First-principles data

H-elimination step cyclo[CH2CH2CH2CH2CH]* → cyclo[CH2CH2CH2CHCH]* + H* on a CoAl(110) slab with Al/Co termination; rev-vdW-DF2 (remark: this method missed its lab check); barrier height from the adsorbed reactant to the transition state: 0.03 eV
loss of one H atom from adsorbed CH3OH to the Mo(110) surface, leaving CH3O* and H*, at a fluorine precoverage of 7.1 atoms per nm², surface cell area 1.12 nm²; r2SCAN+rVV10//rev-vdW-DF2 (remark: the same calculation in rev-vdW-DF2 missed its lab check on clean surfaces' barriers; the barrier may be too high, as the path starts above the reactants' lowest state; the layer rearranges into a higher form than its reference, and a lower one may exist); barrier height from the adsorbed reactant to the transition state: 0.62 eV; reverse reaction barrier with respect to separately adsorbed products: 1.86 eV; change in apparent activation energy relative to the clean surface, both measured from the gas phase: 0.22 eV